First-principles data

compound; symmetry; case; theory; remark; result
gaseous SiCl3Br; -; name: bromotrichlorosilane; CCSD(T)//ωB97X-D3(BJ); -; "ionisation energy (vertical) 11.35 eV; adiabatic ionization energy (AIE) 10.92 eV"
NiBi3; Pnma; r2SCAN structure, axes b < a < c; PBEsol + Boltzmann transport with a constant mean free path; "not checked against measurements; without dispersion, so weakly bound layers or chains may lie too far apart"; "three-axis average of the transverse orbital MR at a field-mean free path product of 100 T nm 3.7 %; three-axis average of the transverse orbital MR at a field-mean free path product of 1000 T nm 82 %; longitudinal orbital MR (three-axis average, field × mean free path = 100 T nm) 1.6 %; longitudinal orbital MR (three-axis average, field × mean free path = 1000 T nm) 25 %"
amorphous SiO2 with 4.1×10¹⁴ OH/cm²; -; reaction O-H* + SiMe3(NMe2) → O-SiMe3* + HNMe2 (SiMe3(NMe2) = (dimethylamino)trimethylsilane), surface cell area 1.45 nm², p = 10 Pa; transition-state theory on optB88-vdW//r2SCAN+rVV10; "not checked against measurements; one patch of a glass that a learned potential made; the slab has a lower form"; "Ea for desorption of the gaseous product (Arrhenius, 250 °C) 0.57 eV; 250 °C desorption rate constant of the gaseous product, as log10(k/s⁻¹) 10.3"
clean Si(001)-2x1; -; "reaction SiH3CH3(g) → SiH2CH3* + H* (dissociative adsorption; SiH2CH3 goes to the Ge atom and H to the Si atom) at neighbouring atoms of two dimers in one row (bare Si and bare Ge), 2.36 nm² surface cell"; HSE06-D3(BJ)//r2SCAN+rVV10; not checked against measurements; adsorption energy prior to reaction, negative for binding -0.67 eV
clean W-terminated WC(0001) surface with an adsorbed Co_6 cluster; -; most stable structure located, not reacted with the substrate; r2SCAN+rVV10; "this method missed its lab check; a larger cell may hold a lower, longer shape"; "cluster binding energy per atom vs. separated adatoms on the surface (positive = bound) 0.21 eV; single-atom removal energy, referenced to an isolated adatom on the surface 0.43 eV; E_bind per atom, free-atom reference (positive = stable) 4.64 eV; energy to split into supported clusters of 4 and 2 atoms 1.05 eV; energy to split into supported clusters of 3 and 3 atoms 0.84 eV"
amorphous InGaZnO_x (In/Ga/Zn molar ratio 4/2/3); -; "In atom (neighbours O at 2.09, 2.12, 2.21, 2.23 and 2.26 Å; H at 2.04 Å; nearest metal Ga at 3.01 Å; 2.04 Å from the defect) at interstitial H (charge 0; as H on metal; nearest metals Zn at 1.8 Å, In at 2.0 Å, Zn at 3.1 Å, In at 3.1 Å and Zn at 3.1 Å)"; r²SCAN; "a learned potential made the glass; the structure isn't a minimum in HSE06; this method's Ga and In couplings were 30 to 70% too small in two measured radicals; the isotropic part lacks core polarization; this form is never the stable one in HSE06"; "¹¹⁵In isotropic hyperfine coupling constant -55.0 MHz; ¹¹⁵In A-tensor principal value (smallest by absolute value) -4.0 MHz; ¹¹⁵In hyperfine interaction along the principal axis of second-strongest coupling -78.0 MHz; ¹¹⁵In hyperfine coupling tensor principal component (largest in magnitude) -82.0 MHz"
bare RuAl(110); -; N atom (bonded to N, and to Ru of the surface) of intact adsorbed N2O, coverage 1.00 per nm²; r2SCAN ΔSCF on r2SCAN+rVV10 geometries; "its lab check passed, but had no case like this; at best metastable, as a reacted form is lower"; N 1s core-level binding energy relative to EF (calibrated against one experimental peak) 397.64 eV
clean Ru(0001) surface; -; "band of the symmetric B-Cl stretch of Cl bonded to B and Ru (mixed with the motion of the slab's own bonds; skeletal bend at Ru bonded to B, Cl and 9 Ru; one mode per cell) at the reacting site after the step BCl3 → BCl2* + Cl*, cell area 1.0 nm²"; rev-vdW-DF2; the product may have lower forms; mean bond length ⟨r⟩ of the stretching bonds 1.883 angstrom